DFT results

Crystal	Symmetry	Case	Theory	Remark	Result
SnTe5	Cmcm	-	PBE+D3(BJ)	doubtful	density of states within about 0.4 eV of the Fermi level 0.540 states/eV per atom
Co2Ni5Al7	P2/m, #10	ε_biax = +2.4% in the (010) plane, all other strains zero	DFT (LDA)	-	density of states within about 0.4 eV of the Fermi level 0.508 states/eV per atom; energy relative to the unstrained cell 15.29 meV/atom; mean in-plane stress, positive in tension 8.815 GPa
CuZnO2	P3m1, #156	-	DFT (PBEsol)	-	density of states within about 0.4 eV of the Fermi level 0.647 states/eV per atom; shear modulus (Hill average) 26.59 GPa; Young's modulus (Hill average) 75.27 GPa; elastic constant C11 188.4 GPa; elastic constant C12 133.2 GPa; elastic constant C13 119.0 GPa
CuSe	Cmcm, #63	-	DFT (r2SCAN)	-	density of states within about 0.4 eV of the Fermi level 0.345 states/eV per atom; energy relative to the P63/mmc structure -3.35 meV/atom
AuF2	-	sheet	DFT (PBEsol)	-	density of states within about 0.4 eV of the Fermi level 0.478 states/eV per atom
SrInSn	Pnma, #62	-	DFT (PBEsol)	-	density of states within about 0.4 eV of the Fermi level 0.388 states/eV per atom
Mo3ReS8	Imm2, #44	sheared by +1.8% between the [001] and [010] axes	GFN1-xTB (tight binding)	-	density of states within about 0.4 eV of the Fermi level 0.240 states/eV per atom
Ta2WCo9	R3m, #160	uniaxial strain ∥ [0001]: +1.5%, transverse dimensions constant	vdW-DF-cx	-	density of states within about 0.4 eV of the Fermi level 1.018 states/eV per atom; energy relative to the unstrained cell 4.296 meV/atom; uniaxial stress, positive in tension 7.747 GPa
Ta2NbN3	Pmm2, #25	uniaxial [010] strain of +2%	DFT (PBEsol)	-	density of states within about 0.4 eV of the Fermi level 0.120 states/eV per atom; energy relative to the unstrained cell 5.835 meV/atom; uniaxial stress, positive in tension 8.561 GPa
CrFe4B2Si	I4/mcm	at 5 GPa	DFT (PBE)	-	density of states within about 0.4 eV of the Fermi level 0.924 states/eV per atom; spin polarisation near the Fermi level -16.61 %; largest spin moment on one atom 1.289 μB
Ta6AlGeC4	P-6m2, #187	-	PBEsol+SOC	-	density of states within about 0.4 eV of the Fermi level 0.323 states/eV per atom
Co2Al5	P63/mmc, #194	+2.4% biaxial strain parallel to (0001)	DFT (PBEsol)	-	density of states within about 0.4 eV of the Fermi level 0.310 states/eV per atom; mean in-plane stress, positive in tension 6.556 GPa
Ti2HfCN2	P3m1	+1% uniaxial strain along [0001]	rSCAN	-	density of states within about 0.4 eV of the Fermi level 0.335 states/eV per atom
ZrFeH2	Cmmm, #65	lattice parameters set to TiFeH2 values	DFT (PBE)	-	density of states within about 0.4 eV of the Fermi level 0.502 states/eV per atom; largest spin moment on one atom 0.875 μB
HfZr2Ti3N6	Cm, #8	+3% biaxial strain parallel to (001)	WC	-	density of states within about 0.4 eV of the Fermi level 0.407 states/eV per atom
PtNi3Si4	Pmc21, #26	+3% biaxial strain parallel to (001)	DFT (PBE)	-	density of states within about 0.4 eV of the Fermi level 0.347 states/eV per atom; mean in-plane stress, positive in tension 5.575 GPa